## IrPd5 (Cmmm, No. 65)
r²SCAN results
K0: 201 GPa

## Ru2Al (Cmcm)
r²SCAN results
K0: 255 GPa

## Ni5AlAs2 (Immm, No. 71)
r²SCAN results
K0: 171 GPa

## Ti4FeCo5 (P4/mmm, No. 123)
r²SCAN results
K0: 167 GPa

## Sc6CoAl2 (P-62m, No. 189)
r²SCAN results
K0: 74 GPa

## CsDy(C2O4)(SO4)·H2O (P21/c, No. 14)
r2SCAN+rVV10 results
K0: 41 GPa

## La2GeO4(CO3) (P-1, No. 2)
r²SCAN results
K0: 98 GPa

## ScHfRu2 (P4/mmm, No. 123)
r²SCAN results
K0: 180 GPa